First-principles data

r2SCAN run on YAG (yttrium aluminum garnet), point defect As_Y finished: arsenic Bader net charge at a total defect charge of +2 = 2.60 e, arsenic Bader net charge at a total defect charge of +1 = 2.07 e, arsenic Bader net charge at a total defect charge of 0 = 1.74 e
r2SCAN run on rutile TiO2 (space group P42/mnm), interstitial As finished: arsenic Bader net charge at a total defect charge of +5 = 2.89 e, arsenic Bader net charge at a total defect charge of +3 = 1.97 e, arsenic Bader net charge at a total defect charge of +1 = 1.26 e